{"compound": "TiAl3-type Pd3In", "space_group": "I4/mmm", "system": "+3.6% shear strain between [100] and [001]", "method": "DFT (r2SCAN)", "mean nearest-neighbor separation [Å]": 2.745, "shortest Pd–neighbor distance in the first coordination shell [Å]": 2.744, "maximum first-shell bond length around palladium [Å]": 2.920}
{"compound": "Y₂TiPd₆", "space_group": "P6/mmm", "system": "on the lattice of Y2TiCu6", "method": "DFT-PBEsol", "mean nearest-neighbor separation [Å]": 2.562, "average nearest-neighbor distance at the 11-coordinate Pd site [Å]": 2.797}
{"compound": "KTlBr₂", "space_group": "R3̄m", "system": "on the lattice of KTlI2", "method": "hybrid DFT (HSE06)", "mean nearest-neighbor separation [Å]": 3.565, "average nearest-neighbor distance at the 6-coordinate Br site [Å]": 3.569}
{"compound": "YAuOS", "space_group": "Cmme", "system": "+2% biaxial strain in the (001) plane, other dimensions held", "method": "hybrid DFT (HSE06)", "mean nearest-neighbor separation [Å]": 2.329, "shortest Y–neighbor distance in the first coordination shell [Å]": 2.271, "maximum first-shell bond length around yttrium [Å]": 2.271}
{"compound": "Al₂O₆BrCl", "space_group": "R3m", "system": "on the lattice of Tl2O6BrCl", "method": "hybrid DFT (HSE06)", "mean nearest-neighbor separation [Å]": 1.698, "average nearest-neighbor distance at the 9-coordinate Al site [Å]": 3.044}
{"compound": "Hf₂PtSi₂", "space_group": "C2/m", "system": "on the lattice of Hf2NiSi2", "method": "DFT (r2SCAN)", "mean nearest-neighbor separation [Å]": 2.464, "average nearest-neighbor distance at the 4-coordinate Pt site [Å]": 2.384}
{"compound": "SrMoO₃", "space_group": "Imma", "system": "+1.6% biaxial strain in the (001) plane, other dimensions held", "method": "DFT (r2SCAN)", "mean nearest-neighbor separation [Å]": 2.166, "shortest Sr–neighbor distance in the first coordination shell [Å]": 2.808, "maximum first-shell bond length around strontium [Å]": 2.852}
{"compound": "Co₄PtNi₃", "space_group": "C2/m", "system": "-2.25% biaxial strain in the (100) plane, other dimensions held", "method": "DFT-PBEsol", "mean nearest-neighbor separation [Å]": 2.418, "shortest Pt–neighbor distance in the first coordination shell [Å]": 2.442, "maximum first-shell bond length around platinum [Å]": 2.550}